Computed values

With rev-vdW-DF2, we obtain for Dy$_{2}$RuGa$_{6}$ intermetallic [Fm$\bar{3}$m, no. 225] a volume of 18 Å³/atom.
With HSEsol, we obtain for the potassium aluminum sulfide KAlS$_{2}$ [C2/c, no. 15] a magnetic moment of 0.0 μB/atom.